First-principles data

1. tetragonal W3B4(111) surface in P-4m2, no. 115: DFT (r2SCAN) surface energy 1.5 J/m²